{"compound": "ordered Fe₂Pt₂Al₀.₅Ga₀.₅", "space_group": "P2/m", "method": "optB86b-vdW", "remark": "doubtful: it includes the strain energy of another functional's geometry", "excess enthalpy over a mechanical mixture of C2/m Fe₂Pt₂Al and C2/m Fe₂Pt₂Ga [meV/atom]": -1.301}